First-principles data

monoclinic Nb$_2$Mo$_2$CN$_3$ (P2/m), (110) surface, 12.7 Å thin film; HSEsol; E$_{vac}$ − E$_F$ 3.69 eV
tetragonal Ir$_3$RhAl$_4$ (I4/mmm), (100) surface, 8.4 Å thin film; HSE12; E$_{vac}$ − E$_F$ 5.17 eV